compound	space group	case	theory	remark	result
In2PbP2	Cmcm, No. 63	-	DFT-PBE	doubtful	electronic density of states near the Fermi level (within about 0.2 eV) 0.316 states/eV per atom
Au2AgPd	P-6m2, No. 187	-	DFT (LDA)	-	electronic density of states near the Fermi level (within about 0.2 eV) 0.400 states/eV per atom; mean carrier speed at the Fermi energy 8.113 10⁵ m/s
Sr2TiRuO6	P4/mmm, No. 123	-	DFT-PBEsol	-	electronic density of states near the Fermi level (within about 0.2 eV) 0.362 states/eV per atom; degree of spin polarisation around EF 16.57 %; highest spin magnetic moment among all atomic sites 0.367 μ_B
WMo	Cmmm	-1.5% biaxial strain in the (010) plane	DFT-PBE	-	electronic density of states near the Fermi level (within about 0.2 eV) 0.529 states/eV per atom; mean carrier speed at the Fermi energy 7.537 10⁵ m/s; ⟨σ∥⟩ (tension positive) -7.618 GPa
Au5Sn	R32, No. 155	+1.5% biaxial strain in the (0001) plane, other dimensions held	DFT-PBEsol	-	electronic density of states near the Fermi level (within about 0.2 eV) 0.284 states/eV per atom
PdRu3	Pm-3m, No. 221	-	DFT-PBEsol	-	electronic density of states near the Fermi level (within about 0.2 eV) 1.159 states/eV per atom; mean carrier speed at the Fermi energy 5.194 10⁵ m/s; Hill-averaged shear modulus GH 178.1 GPa; polycrystalline Young's modulus (Hill) 448.5 GPa; elastic tensor component C11 492.1 GPa; elastic tensor component C12 219.6 GPa
TiTaC2	R-3m	-	DFT (r2SCAN)	-	electronic density of states near the Fermi level (within about 0.2 eV) 0.276 states/eV per atom; mean carrier speed at the Fermi energy 7.182 10⁵ m/s
Nb3Mo3C4	P4mm, No. 99	+1.6% biaxial strain in the (001) plane, other dimensions held	DFT-PBEsol	-	electronic density of states near the Fermi level (within about 0.2 eV) 0.475 states/eV per atom; energy relative to the unstrained structure 12.67 meV atom⁻¹; ⟨σ∥⟩ (tension positive) 10.38 GPa